First-principles data

| formula | case | functional | remark | lattice thermal conductivity at 300 K (with only the defect's mass change) [W/(m K)] | lattice thermal conductivity at 300 K (with only the defect's force-constant change) [W/(m K)] |
|---|---|---|---|---|---|
| zinc blende SiC | ruthenium dopant on a carbon site, neutral charge state, defect density 1×10²⁰ cm⁻³ | PBEsol (partly with r2SCAN force constants) + T-matrix and Boltzmann transport | the same calculation in r2SCAN missed its lab check; may not be converged in the phonon mesh; from a small supercell, whose images affect the defect strongly | 191 | 246 |